DFT results

When wurtzite ZnO doped with Y (12.5% of cation sites), charge-compensated by cation vacancies (6.25% of cation sites) (fully relaxed Zn$_{39}$Y$_{6}$O$_{48}$ supercell, one special quasi-random structure) is calculated with r²SCAN+rVV10 (remark: not checked against measurements), the longitudinal sound speed along c at open circuit is 6.09 km/s.
We ran r²SCAN+rVV10 on wurtzite GaN with Fe on 16.7% of the cation sites (stress-free, one quasi-random Ga40Fe8N48 cell) (remark: not checked against measurements; an electronic state is unsure) and found that its longitudinal sound speed along c at open circuit is 7.98 km/s.
When wurtzite GaN co-doped with Be (16.7% of cation sites) and Hf (16.7% of cation sites) (fully relaxed Ga$_{32}$Be$_{8}$Hf$_{8}$N$_{48}$ supercell, one special quasi-random structure) is calculated with HSE06 (remark: not checked against measurements), the longitudinal sound speed along c at open circuit is 6.79 km/s.